Computed values

formula  system  functional  remark  result
(2×1)-reconstructed Si0.5Ge0.5(100) surface with every dimer atom capped by a single H  one impact of a neutral 25 eV Ar atom, impinging along the normal, aimed 0.1 Å from the highest Si, with the line 0.50 Å from an H atom 1.4 Å over the top and 0.10 Å from an Si atom in the top level, surface at 0 K  r2SCAN molecular dynamics  not checked against measurements; one trajectory, not a mean  kinetic energy of the scattered Ar 0.55 eV; retained energy fraction of reflected Ar 2.2 %; polar exit angle θf of scattered Ar, measured from the normal 20 °; angle between the incoming and outgoing velocity vectors of the reflected argon 160 °
Si(100)-(2×1) with Br-saturated dimers (1 Br on each dimer Si)  one impact of a neutral 50 eV Ar atom, normal incidence, b(Br) = 0.93 Å and b(Si) = 0.70 Å, with Br 2.1 Å above the top and Si at it, Ts = 0 K  r2SCAN molecular dynamics  not checked against measurements; one trajectory, not a mean  kinetic energy of the scattered Ar 1.61 eV; retained energy fraction of reflected Ar 3.2 %; kinetic energy of the Br ejected from the front 5.96 eV; exit angle of the Br ejected from the front (from the normal) 53 degrees; polar exit angle θf of scattered Ar, measured from the normal 21 °; angle between the incoming and outgoing velocity vectors of the reflected argon 159 °
SiO2 in the α-cristobalite phase with 4.9 F atoms per nm² on its (101) facet  one impact of a neutral 25 eV Ar atom, incident along the surface normal, on a trajectory passing 0.67 Å from the F atom 0.9 Å above the top and 1.21 Å from the Si atom 0.6 Å below the top, substrate at 0 K  r2SCAN molecular dynamics  not checked against measurements; one trajectory, not a mean  kinetic energy of the scattered Ar 2.76 eV; retained energy fraction of reflected Ar 11.0 %; polar exit angle θf of scattered Ar, measured from the normal 33 °; angle between the incoming and outgoing velocity vectors of the reflected argon 147 °
W(110) surface, bare before 14.2 O per nm² were added  one impact of a neutral 15 eV Ar atom, normal-incidence trajectory aimed 0.1 Å off the highest atom (O), 0.11 Å from O at height 1.2 Å above the top and 1.60 Å from top-level W, slab at 0 K  r2SCAN molecular dynamics  not checked against measurements; one trajectory, not a mean  kinetic energy of the scattered Ar 4.05 eV; retained energy fraction of reflected Ar 27.0 %; polar exit angle θf of scattered Ar, measured from the normal 12 °; angle between the incoming and outgoing velocity vectors of the reflected argon 168 °
Mo(110)-(2×1)-O, 0.5 ML O in threefold hollow sites  one impact of a neutral 50 eV Ar atom, incident at 75° from the normal, on a line that passes 1.74 Å from O 1.1 Å above the top and 1.92 Å from O 1.1 Å above the top, slab at 0 K  r2SCAN molecular dynamics  not checked against measurements; one trajectory, not a mean  kinetic energy of the scattered Ar 38.74 eV; retained energy fraction of reflected Ar 77.5 %; polar exit angle θf of scattered Ar, measured from the normal 70 °; angle between the incoming and outgoing velocity vectors of the reflected argon 35 °
bare MgO(100)  one impact of a neutral 50 eV Ar atom, incident along the normal, aimed at a point 0.1 Å from the highest atom, which is O, on a line that passes 0.09 Å from O at the top and 0.10 Å from Mg 2.1 Å below the top, slab at 0 K  RPBE molecular dynamics  not checked against measurements; one trajectory, not a mean  kinetic energy of the scattered Ar 7.20 eV; retained energy fraction of reflected Ar 14.4 %
clean TiN(100) surface  one impact of a neutral 50 eV Ar atom, incident at 75° from the normal, on a line that passes 1.24 Å from N at the top and 1.97 Å from Ti 0.2 Å below the top, slab at 0 K  r2SCAN molecular dynamics  not checked against measurements; one trajectory, not a mean  kinetic energy of the scattered Ar 43.74 eV; retained energy fraction of reflected Ar 87.5 %; polar exit angle θf of scattered Ar, measured from the normal 75 °; angle between the incoming and outgoing velocity vectors of the reflected argon 30 °
substrate-free single-layer h-BN  one impact of a neutral 50 eV Ar atom, incident at 75° from the normal, on a line that passes 1.75 Å from N at the top and 1.78 Å from B at the top, slab at 0 K  r2SCAN molecular dynamics  not checked against measurements; one trajectory, not a mean  kinetic energy of the scattered Ar 45.53 eV; retained energy fraction of reflected Ar 91.1 %; polar exit angle θf of scattered Ar, measured from the normal 76 °; angle between the incoming and outgoing velocity vectors of the reflected argon 29 °